DFT results

TaSnPtS₆ (Cm), 2D sheet, 2-layer slab / DFT (r2SCAN) / calculated band gap 0.00 eV
HfPd₂P₂ (112̄0) surface (P3̄m1), film 7.8 angstroms in thickness / DFT (PBEsol) / calculated band gap 0.00 eV
Ti2Al3, (100) film, about 8 Å thick ({110} on the underlying cubic axes), with Mg for the outermost Al / hybrid DFT (HSE06) / calculated band gap 0.00 eV
CsScS₂ (R3m) / HISS / calculated band gap 3.22 eV
Ti₂Ni₂GeSi (010) surface (Pmc2₁), film 14.0 angstroms in thickness / hybrid DFT (HSE06) / calculated band gap 0.00 eV
CGe₃ (Pmmn) / hybrid DFT (HSE06) / calculated band gap 0.00 eV
PdAuIn₄ (101) surface (P4/mmm), film 14.9 angstroms in thickness / LDA (VWN) / calculated band gap 0.00 eV
PbBi₂S₄ (R3̄m), 2D sheet, 1-layer-thick film / hybrid DFT (HSE06) / calculated band gap 1.66 eV
SiCN₂ (Pmn2₁) / TPSS / calculated band gap 1.85 eV
MnCo2 (Cmcm), (001) surface, 3.9 Å film / hybrid DFT (HSE06) / calculated band gap 0.00 eV
Nb₂Co₂In (101) surface (P4/mbm), film 8.4 angstroms in thickness / HISS / calculated band gap 0.00 eV
Ba2CaNbO6 (C2/m), (010) surface, 8.9 Å film / DFT (PBEsol) / calculated band gap 0.00 eV
Ca₂Fe₂Ge₂N (010) surface (C2/m), film 9.8 angstroms in thickness / WC / calculated band gap 0.00 eV
MoMnGaC (112̄0) surface (P3̄m1), film 7.4 angstroms in thickness / hybrid DFT (HSE06) / calculated band gap 0.00 eV
Ni2Si, (100) film, about 8 Å thick, with Pd for the outermost Ni / hybrid DFT (HSE06) / calculated band gap 0.00 eV
SrYO (C2/m), (001) surface, 7.8 Å film / hybrid DFT (HSE06) / calculated band gap 0.00 eV
PtAg (010) surface (Pmmn), film 11.8 angstroms in thickness / rMS-RPBEl / calculated band gap 0.00 eV
ordered InSe₀.₅S₀.₅ (P6₃mc), 2D sheet, 4-layer slab / HISS / calculated band gap 2.02 eV
SrLa₂, (110)-cut slab, roughly 8 Å in thickness, outermost Sr sites occupied by Ba / hybrid DFT (HSE06) / calculated band gap 0.00 eV
NaAcPb₂S₄ (I4̄m2) / DFT (r2SCAN) / calculated band gap 1.47 eV
ScGaN2 (R-3m), (10-10) surface, 4.5 Å film / sX-LDA / calculated band gap 0.46 eV
Sc₂Sb₂Se₃Te₃ (Cm), 2D sheet, 1-layer-thick film / rVV10 / calculated band gap 0.69 eV
AuSn4, (010) film, about 12 Å thick, with Sb for the outermost Sn / SOGGA / calculated band gap 0.00 eV
Ba3EuTi4O10 (I4/mmm) / hybrid DFT (HSE06) / calculated band gap 0.00 eV